First-principles data

## BeAg₂SnS₄ (space group No. 82), point defect Ge_Sn, substitution level 1/4
DFT (r2SCAN) results
ΔE_sub: 0.2 eV

## YSc₂N₃ (space group No. 63), point defect Si_N (next to 2 Sc and 3 Y), substitution level 1/18
hybrid DFT (HSE06) results
ΔE_sub: 6.4 eV

## LiRuBi₂O₆ (space group No. 14), point defect Sn_Bi, substitution level 1/8
DFT (r2SCAN) results
remark: not the ground state
ΔE_sub: -0.8 eV

## Sc₄Te₄Se (space group No. 12), point defect P_Te (5-fold site), substitution level 1/12
hybrid DFT (HSE06) results
ΔE_sub: -0.4 eV

## SiGe (space group No. 91), point defect Sb_Si, substitution level 1/32
PET-OMAD-S (machine-learned potential) results
ΔE_sub: 0.7 eV

## BaAuZn₂Ge (space group No. 107), point defect Cd_Au, substitution level 1/5
DFT (LDA) results
remark: doubtful: it includes the strain energy of another functional's geometry
ΔE_sub: 0.8 eV

## AlCl₃, point defect Sn_Al in a sheet, substitution level 1/8
PET-OMat-S+D3(BJ) (machine-learned potential) results
ΔE_sub: 3.0 eV

## Ba₂GeSe₄ (space group No. 11), point defect S_Se (site 2 of 3), substitution level 1/16
hybrid DFT (HSE06) results
remark: doubtful: it includes the strain energy of another functional's geometry
ΔE_sub: 0.0 eV

## Y₄Zn₃Al (space group No. 47), point defect Hf_Y (next to 2 Al and 6 Zn), substitution level 1/16
PET-OMat-S (machine-learned potential) results
ΔE_sub: 0.7 eV

## Zr₂Se (space group No. 194), point defect Cl_Se, substitution level 1/8
r2SCAN+D3(BJ)-ATM results
ΔE_sub: 0.8 eV

## PdTeI (space group No. 131), point defect S_Te, substitution level 1/8
r2SCAN+SOC results
remark: doubtful: it includes the strain energy of another functional's geometry
ΔE_sub: 0.3 eV

## L12 CoPt₃, point defect Zn_Co, substitution level 1/8
DFT (PBEsol) results
remark: doubtful
ΔE_sub: -1.1 eV